First-principles data

IrRu2Si3 (space group P4/mmm), V_Ru^{0}, relative to the pure elements, supercell of 24 atoms
functional: GGA-PBEsol
defect formation enthalpy ΔH_f: 1.59 eV

Ni2CoSb (space group P4/mmm), C_i^{0}, relative to the pure elements, supercell of 32 atoms
functional: HSE
remark: doubtful: it includes the strain energy of another functional's geometry
defect formation enthalpy ΔH_f: 0.06 eV

SrCa3Pd4 (space group P4/mmm), neutral Sr vacancy, 32-atom cell, from the pure elements
functional: r²SCAN
defect formation enthalpy ΔH_f: 2.52 eV

BaTeSe (space group Imm2), V_Ba^{0} (next to 3 Se and 4 Te), relative to the pure elements, supercell of 36 atoms
functional: TM
remark: doubtful: it includes the strain energy of another functional's geometry
defect formation enthalpy ΔH_f: 5.29 eV

SrMg2PtGe (space group I4mm), neutral Pt interstitial, 25-atom cell, from the pure elements
functional: r2SCAN-L
remark: doubtful: it includes the strain energy of another functional's geometry
defect formation enthalpy ΔH_f: 0.23 eV

BiSnCuSe3 (space group P21/m), Cu_Sn^{0}, relative to the pure elements, supercell of 24 atoms
functional: LDA
remark: doubtful: it includes the strain energy of another functional's geometry
defect formation enthalpy ΔH_f: 1.48 eV

AlNiRuTi (space group F-43m), Ti_Ni^{0}, relative to the pure elements, supercell of 32 atoms
functional: BLYP
remark: doubtful: it includes the strain energy of another functional's geometry
defect formation enthalpy ΔH_f: 1.03 eV

RbLiHgF6 (space group P312), neutral Hg interstitial, 27-atom cell, from the pure elements
functional: LDA
remark: doubtful: it includes the strain energy of another functional's geometry
defect formation enthalpy ΔH_f: -4.73 eV

Hg2Zn2Se3Te (space group R3m), neutral Zn vacancy (site 1 of 2), 32-atom cell, from the pure elements
functional: vdW-DF2
remark: doubtful: it includes the strain energy of another functional's geometry
defect formation enthalpy ΔH_f: 1.46 eV

RhMnAs (space group P63mc), As_Mn^{0}, relative to the pure elements, supercell of 36 atoms
functional: r²SCAN
defect formation enthalpy ΔH_f: 1.78 eV

MgGeNb2O8 (space group Cm), V_O^{0} (site 2 of 8), relative to the pure elements, supercell of 36 atoms
functional: GGA-PBEsol
defect formation enthalpy ΔH_f: 5.04 eV

ZnAuRh2Ba4 (space group P-6m2), V_Au^{0}, relative to the pure elements, supercell of 32 atoms
functional: MACE-MPA-0 (machine-learned potential)
defect formation enthalpy ΔH_f: 1.75 eV

Ni2B (space group Pnma), O_i^{0}, Ni-rich case, periodic cell with 24 atoms
functional: HSE
remark: doubtful: it includes the strain energy of another functional's geometry
defect formation enthalpy ΔH_f: 0.62 eV

CoV15 (space group Cmmm), Vac_V^{0} (site 3 of 7), Co-rich case, periodic cell with 32 atoms
functional: HSE
remark: doubtful: it includes the strain energy of another functional's geometry
defect formation enthalpy ΔH_f: 2.10 eV

Cr2WV (space group P4/mmm), Vac_V^{0}, relative to the pure elements, supercell of 32 atoms
functional: r2SCAN-L
remark: doubtful: it includes the strain energy of another functional's geometry
defect formation enthalpy ΔH_f: 4.50 eV

TaTi5C5 (space group P-1), O_i^{0}, relative to the pure elements, supercell of 33 atoms
functional: r²SCAN
defect formation enthalpy ΔH_f: -5.79 eV

TiTl2LiCl6 (space group R-3), V_Ti^{0}, relative to the pure elements, supercell of 40 atoms
functional: PET-OMat-S (machine-learned potential)
defect formation enthalpy ΔH_f: 2.40 eV

Si8Ge5Sn3 (space group P3m1), Si_Ge^{0} (site 5 of 5), relative to the pure elements, supercell of 64 atoms
functional: r²SCAN
defect formation enthalpy ΔH_f: 0.05 eV

Co4IrNb (space group F-43m), C_i^{0}, relative to the pure elements, supercell of 24 atoms
functional: LDA
remark: doubtful: it includes the strain energy of another functional's geometry
defect formation enthalpy ΔH_f: 0.97 eV

AgLiCl2 (space group I-42d), V_Cl^{0}, relative to the pure elements, supercell of 32 atoms
functional: GGA-PBEsol
defect formation enthalpy ΔH_f: 3.32 eV

NiZr3Hf3Sb2 (space group P31m), H_i^{0}, relative to the pure elements, supercell of 27 atoms
functional: r²SCAN
defect formation enthalpy ΔH_f: -0.57 eV

RhRuSr2Ge2 (space group P-4m2), V_Ru^{0}, relative to the pure elements, supercell of 24 atoms
functional: LDA
remark: doubtful: it includes the strain energy of another functional's geometry
defect formation enthalpy ΔH_f: 1.03 eV

HfZr3S7Se (space group P3m1), neutral Zr vacancy (site 1 of 3), 36-atom cell, from the pure elements
functional: HSE06+D3(BJ)
remark: doubtful: it includes the strain energy of another functional's geometry
defect formation enthalpy ΔH_f: 7.71 eV

Ga7Au2Ca3 (space group C2/m), Ca_i^{0}, relative to the pure elements, supercell of 36 atoms
functional: GGA-PBEsol
defect formation enthalpy ΔH_f: 1.48 eV